First-principles data

Within r²SCAN+rVV10, a shorted capacitor of tetragonal (P4mm) BaTiO3 (001) between IrO2-ended SrIrO3(001) electrodes (17 cation planes thick, ending in BaO, cubic perovskite SrIrO3 strained to fit the film, abrupt single-domain model, planes counted from the interface that the polarization points away from) (remark: not checked against measurements) is found to have an out-of-plane polar off-centering of cations relative to anions in cation plane 7 of 0.05 Å, an out-of-plane polar off-centering of cations relative to anions in cation plane 8 of 0.07 Å, an out-of-plane polar off-centering of cations relative to anions in cation plane 9 of 0.05 Å, an out-of-plane polar off-centering of cations relative to anions in cation plane 10 of 0.07 Å, an out-of-plane polar off-centering of cations relative to anions in cation plane 11 of 0.05 Å and an out-of-plane polar off-centering of cations relative to anions in cation plane 12 of 0.07 Å.
Within PBE0-D3(BJ)//ωB97X-D3(BJ), the gas-phase dissociative ionization e⁻ + AlMe2(OPh) → AlMe2 + OPh⁺ + 2 e⁻ (remark: not checked against measurements) is found to have a thermochemical onset at 0 K of 12.85 eV.
An H atom (neighbours Zn at 1.64 Å (which has 3 O), Ga at 1.68 Å (4 O); nearest O at 2.38 and 2.57 Å) at interstitial H (charge -1; as H on metal; nearest metals Zn at 1.7 Å, Ga at 1.7 Å, Ga at 3.1 Å, In at 3.4 Å and In at 3.4 Å) in non-crystalline InGaZnO$_{4}$ was studied in r2SCAN (remark: such values missed their lab check, which had only other elements; a learned potential made the glass; usually not the lowest form at this charge; includes a lasting rearrangement of the glass), where its quadrupolar coupling C_Q(²H) equals 0.078 MHz and its η (EFG) equals 0.31.
Within r²SCAN + Landauer transport, O interstitial at the asymmetric Σ75 (3 $\bar{4}$ 0)/(2 $\bar{1}$1 10) grain boundary in fcc Ir (misorientation 52.2°) (site at rank 68 of 132 in descending stability according to a machine-learned interatomic potential, solute atoms per area 0.9 nm⁻²) (remark: this method missed its lab check on pure metals' clean boundaries) is found to have an impurity-induced excess boundary resistance (resistance × area) of 0.080 fΩ m², a Sharvin-corrected specific resistance of 0.667 fΩ m², an average electron reflection coefficient, incident from the (3 $\bar{4}$ 0) grain of 57.8 %, an average electron reflection coefficient, incident from the (2 $\bar{1}$1 10) grain of 57.1 % and an area-normalised Landauer conductance, G/A of 0.8616 ×10¹⁵ S/m².
Within r²SCAN + Landauer transport, Mn at the (11-22)[1-100] symmetric tilt grain boundary in hcp Ru (substituting for Ru, 1.06 solute atoms per nm²) (remark: this method missed its lab check on pure metals' clean boundaries; the functionals differ widely on the added resistance; what a magnetic solute adds depends strongly on the functional; may not be converged) is found to have a spin-up channel area-specific resistance of 0.870 fΩ m² and a specific resistance of the spin-down channel of 0.934 fΩ m².
Within PBE0-D3(BJ)//ωB97X-D3(BJ), gaseous SbBr2 (name: antimony dibromide) (remark: not checked against measurements; a ground state's spin is unsure) is found to have an AEA of 1.97 eV and a negative-ion vertical detachment energy of 3.45 eV.
A Zn atom (neighbours O at 1.92, 1.92, 2.08 and 2.09 Å; nearest metal In at 3.21 Å; 2.5 Å from the defect) at interstitial H (charge +1; as a hydroxyl; nearest metals Zn at 2.5 Å, Zn at 2.5 Å, Zn at 2.5 Å, Ga at 3.2 Å and Ga at 3.2 Å) in amorphous oxide with a metal composition of In:Ga:Zn = 1:2:1 was studied in HSE06 on r²SCAN geometries (remark: such values missed their lab check; a learned potential made the glass), where its zinc-67 quadrupolar coupling C_Q equals -29.5 MHz and its η (EFG) equals 0.25.
gaseous Cu(PF3) (name: (trifluorophosphine)copper) was studied in ωB97X-D3(BJ), where its zero-point energy correction equals 0.257 eV, its lowest harmonic vibrational frequency equals 39 cm^-1 and its highest harmonic vibrational frequency equals 910 cm^-1.
Within r²SCAN on HSE06 geometries, a N atom occupying an O lattice site complexed with a vacancy on the Al sublattice (NO–VAl) in corundum (aluminium oxide) (charge -3, spin 1/2, about C1 symmetry, nucleus: Al with 1 N at 1.82 Å and 5 O at 1.89 to 2.01 Å, 1.82 Å from the atom with the most spin) (remark: the isotropic part lacks core polarization) is found to have an isotropic ²⁷Al HFCC of -42.9 MHz and a b(²⁷Al) = (A$_{∥}$ − A$_{iso}$)/2 of -0.76 MHz.
A Ga atom (bonded to 5 O; 3.85 Å from the defect) at interstitial H (charge -1; as a hydroxyl; nearest metals Ga at 2.5 Å, Ga at 2.5 Å, Zn at 2.6 Å, Zn at 2.7 Å and Ga at 3.1 Å) in gallium zinc oxide (amorphous, 2 Ga per 1 Zn) was studied in LAK on r²SCAN geometries (remark: such values missed their lab check; a learned potential made the glass; metals trap two of the electrons, and in HSE06 such forms are almost never as stable as charge +1; includes a lasting rearrangement of the glass), where its ⁷¹Ga quadrupolar coupling constant C_Q equals 14.8 MHz.
Within B2GP-PLYP-D3(BJ)//ωB97X-D3(BJ), dissociative electron attachment to gas-phase ClF yielding F⁻ and Cl (remark: not checked against measurements) is found to have a thermochemical onset at 0 K of -0.93 eV.
An S atom (in ClOS; bonded to O and Cl) of reacted SOCl2 (split into ClOS (on Si) and Cl (on Si)) on Si(100)-(2×1) with the dangling bond of every dimer atom saturated by one H (surface concentration Γ = 0.85 nm⁻²) was studied in r²SCAN+rVV10 (remark: other products may be lower), where its length of the S–O bond equals 1.63 Å, its length of the S–Cl bond equals 2.05 Å and its height relative to the topmost heavy atom of the surface before adsorption equals 2.5 Å.
Within r2SCAN, S at the Σ9 (221)[1-10] symmetric tilt grain boundary in fcc Ag (one solute atom per 0.76 nm²) (remark: only its sign was checked against measurements) is found to have a change in Griffith work of interfacial separation per solute atom (Rice-Wang, negative if embrittling), solute at the energetically preferred site on either fracture surface of -0.95 eV and a segregation-induced change in ideal work of fracture per unit area, solute at its most stable site on either fracture surface of -0.20 J/m2.
Within B3LYP-D4/C-PCM, the first transition state in the aqueous cleavage of the Si-Si bond of Si(OH)3-SiH3 (a cluster model of silicon) by HF2⁻ with NH4⁺ (3 further explicit waters, etchant at 1 mol/L, its parts already together, associative path; at this point: Si-F forms) is found to have a distance between the central Si and the leaving Si of 2.334 Å, a magnitude of the unstable-mode frequency of 105 cm^-1, a forming Si–F bond distance of 2.198 Å and a forming bond–leaving group bond angle of 78 deg.
The reaction Ru(tmm)(CO)3 → C7H5O3Ru* + H* (by C-H scission; Ru(tmm)(CO)3 = tricarbonyl(trimethylenemethane)ruthenium) at a full inhibitor layer of (dimethylamino)trimethylsilane (bound by SiMe3(NMe2) → SiC5H14N* + ½ H2; 1.8 per nm²) on bare Pt(111) (1.67 nm² cell, gas at 10 Pa) was studied in transition-state theory on r²SCAN+rVV10 (remark: not checked against measurements; the inhibitors move aside, over an unknown barrier; with estimated vibrations), where its log10 of the attempt frequency for reaction from the adsorbed state in s⁻¹ at 250 °C equals 11.8 and its log10 of the surface reaction rate constant relative to the adsorbed state, k in s⁻¹, T = 250 °C equals 0.7.
the reaction Zr(MeCp)* → Zr(cyclo[C(CH2)CHCHCHCH])* + H* on Si-terminated ZrSi2(021) (axes c < a < b) was studied in rev-vdW-DF2 (remark: the barrier may be too low, as DFT didn't follow the whole path), where its transition-state C–H bond length for the bond being broken equals 1.86 Å, its TS imaginary mode frequency with a frozen slab (absolute value) equals 459 cm^-1, its total net Bader charge of the adsorbed species in the TS geometry equals 0.73 e and its zero-point vibrational energy correction to the forward reaction barrier equals -0.19 eV.
An O atom (neighbours Ga at 1.87 Å (which has 4 O), Ga at 1.95 Å (6 O), Zn at 2.06 Å (4 O), Zn at 2.08 Å (4 O); 3.28 Å from the defect) at an O vacancy (charge +1; the missing O was bonded to 2 Ga and 1 Zn; nearest metals Zn at 1.8 Å, Ga at 1.9 Å, Ga at 2.3 Å, Zn at 2.8 Å and Ga at 3.4 Å) in gallium zinc oxide (amorphous, 1 Ga per 2 Zn) was studied in HSE06 on r²SCAN geometries (remark: not checked against measurements; a learned potential made the glass; it may ionize in a larger cell; this form is never the stable one in HSE06), where its oxygen-17 isotropic hyperfine coupling (HFC) equals -39.8 MHz, its ¹⁷O hyperfine principal value (smallest in magnitude) equals -33.0 MHz, its ¹⁷O hyperfine tensor eigenvalue of second-largest magnitude equals -33.1 MHz and its ¹⁷O hyperfine principal value (largest in magnitude) equals -53.3 MHz.
Within B2GP-PLYP-D3(BJ)//ωB97X-D3(BJ), the dissociative attachment process e + C$_{3}$F$_{6}$ → F⁻ + CF$_{3}$CCF$_{2}$ in the gas phase (parent molecule: hexafluoropropene) (remark: not checked against measurements) is found to have a thermochemical onset at 0 K of 1.69 eV.
Within LDA, polar orthorhombic (Pca21) Hf0.5Zr0.5O2 with Ce on 6.25% of the cation sites ((111) film at -3% biaxial strain, one quasi-random Hf15Zr15Ce2O64 cell, uniform polarization reversal through the tetragonal structure) (remark: not checked against measurements) is found to have a switching barrier E$_{b}$ of 39.2 meV per formula unit, a relative energy of the reversed state (initial state = 0, dopants not redistributed) of 12.4 meV per formula unit and a ½ΔP on switching, c-axis component of 59.1 μC cm⁻².
Cu on Si's site in Si2N2O [Cmc21] (charge -2, spin 1/2, about C1 symmetry, nucleus: Si with 1 O at 1.57 Å and 3 N at 1.74 to 1.75 Å, 3.02 Å from the atom with the most spin) was studied in HSE06 (remark: the isotropic part lacks core polarization), where its eigenvalue of A(²⁹Si) closest to zero equals -7.40 MHz, its ²⁹Si hyperfine parameter A$_{2}$ (principal values ordered by magnitude) equals -7.99 MHz and its largest-magnitude principal component of A(²⁹Si) equals -11.6 MHz.
A vacancy of Al next to interstitial H in wurtzite AlN [P63mc] (charge +1, spin 3/2, about Cs symmetry, nucleus: Al with 4 N at 1.87 to 1.88 Å, 1.88 Å from the atom with the most spin, mean of 2 alike, the lower in isotropic coupling's size of 2 such) was studied in DD-PBE0 on HSE06 geometries (remark: a state with opposed spins is lower; the ground state is unsure; the isotropic part lacks core polarization), where its isotropic ²⁷Al HFCC equals -9.29 MHz and its b(²⁷Al) = (A$_{∥}$ − A$_{iso}$)/2 equals 0.42 MHz.
Within optB88-vdW//rev-vdW-DF2, the reaction Al(acac)* → Al* + acac* on Al/Sc-terminated Al3Sc(111) (acac: acetylacetonate) (remark: the same calculation in rev-vdW-DF2 missed its lab check; DFT didn't follow the whole path) is found to have a forward activation barrier from the adsorbed reactant of 0.73 eV.
Within r2SCAN, a Re atom occupying a Si lattice site (ReSi) in β-trisilicon tetranitride [No. 176] (spin-polarized, total moment 2 μB at charge state -5 and 1 μB at charge state -6) (remark: an unsure charge correction; such barriers missed their lab check, and real ones can be far lower) is found to have a classical thermal barrier for electron capture from the 1D configuration-coordinate model, starting charge state -5 of 0.14 eV and an electron capture barrier from Marcus theory (initial charge state -5) of 0.13 eV.
gaseous MoOI2⁻ (doublet, anion of: diiodooxomolybdenum) was studied in ωB97X-D3(BJ), where its Mo Hirshfeld charge equals 0.18 e, its O Hirshfeld charge equals -0.39 e, its Hirshfeld net atomic charge on each iodine equals -0.39 e, its Hirshfeld spin population on the Mo atom equals 0.92, its Hirshfeld spin population on the O atom equals -0.03 and its spin population (Hirshfeld) of each iodine atom equals 0.06.